TiPt3NiSi3 (space group #35)
functional: DFT (PBEsol)
V/N: 13.7 Å^3/atom